[r²SCAN] cubic FeRh3Be16Al4 (space group P-43m, cubic): formation energy = -0.48 eV atom⁻¹
[r²SCAN] wurtzite-derived CdGeN2: formation energy = -0.11 eV atom⁻¹
[r²SCAN, for the best-conducting or the mean polarisation] orthorhombic ZnZr6S4 (space group Cmcm, orthorhombic) (remark: above a zero of ε1 at 4.05 eV that is too damped to count): lowest plasmon energy (best-conducting or mean polarization) = 19.20 eV
[r²SCAN] rhombohedral NaSnCl3 (space group R3c, rhombohedral), (11-20) surface plane: surface energy per unit area = 0.14 J/m²
[HSE06] triclinic Pb5Ti5O14 (space group P1, triclinic): κL along a at room temperature (HSE06, BTE) = 1.38 W m⁻¹ K⁻¹, κph,b (300 K, HSE06 BTE) = 1.60 W m⁻¹ K⁻¹, c-axis lattice thermal conductivity at room temperature from the Boltzmann transport equation with HSE06 = 2.10 W m⁻¹ K⁻¹, κ-weighted median phonon MFP (HSE06, BTE, 300 K) = 10.9 nm, average isotopically pure lattice thermal conductivity at room temperature (BTE, HSE06) = 1.71 W m⁻¹ K⁻¹, relative contribution of four-phonon processes to the scattering of heat-carrying modes at room temperature, from the Boltzmann transport equation with HSE06 = 18.2 %
[phonons alone in r²SCAN, at 300 K] orthorhombic ScC (space group Pmmn, orthorhombic): electron MFP at room temperature from r²SCAN = 3.0 nm
[r²SCAN] cubic IrBe5 (space group F-43m, cubic): magnetic moment per atom = 0.00 Bohr magnetons per atom
[r²SCAN] cubic Hf3(BO3)4 (space group I-43d, cubic): V/N = 11.5 Å³/atom